| formula | case | functional | remark | Wiberg bond order from Co to the ligand's phosphoryl O | Co–O<sub>w</sub> Wiberg bond index (min) | greatest Co–O<sub>w</sub> Wiberg index among the water ligands |
|---|---|---|---|---|---|---|
| water-solvated [Co(HPO<sub>4</sub>)(H<sub>2</sub>O)<sub>5</sub>] complex | octahedral, quartet, ligand bound by 1 phosphoryl O, protonated at phosphoryl O; ligand, in any protonation state: phosphate | ωB97M-V/SMD//B3LYP-D4 with no outer waters | a structure keeps a stray imaginary mode | 0.23 | 0.14 | 0.16 |